First-principles data

r2SCAN meta-GGA gives the fcc Cu Σ9 (221)/[1-10] symmetric tilt GB with Te substituted for Cu (one Te atom per 0.39 nm² of boundary, pulled along its normal at 0 K with the lateral lattice held, 80-site bicrystal 5.1 Å across at its narrowest with boundaries 12 Å apart) (remark: not checked against measurements; less sure, as a step didn't converge; a rearranged structure's, as it gave way in part first, so it may depend much on the loading steps; usually a few % past an instability) a theoretical strength σth (maximum normal stress in tension) of 10.4 GPa.
RPBE gives the Σ5 (310)[001] symmetric tilt grain boundary in bcc Mo (pulled along its normal at 0 K with the lateral lattice held, 52-site bicrystal 5.2 Å across at its narrowest with boundaries 13 Å apart, 520 eV cutoff) (remark: not checked against measurements; usually a few % past an instability) a theoretical strength σth (maximum normal stress in tension) of 26.5 GPa.
RPBE gives the (10-15)[1-210] symmetric tilt grain boundary in hcp Ru (pulled along its normal at 0 K with the lateral lattice held, 60-site bicrystal 2.7 Å across at its narrowest with boundaries 12 Å apart, 450 eV cutoff) (remark: not checked against measurements; usually a few % past an instability) a theoretical strength σth (maximum normal stress in tension) of 24.9 GPa.
RPBE gives PtAl2 (Fm-3m) (fluorite-type structure, under a constant hydrostatic tension of 2 GPa, in tension along [100], other stresses relaxed, stress and strain counted from the hydrostatic state) (remark: not checked against measurements; in r2SCAN an instability sets in before the peak) an ideal tensile strength (first maximum of the true stress) of 30.2 GPa and an engineering strain at the peak of the tensile stress–strain curve of 52.5 %.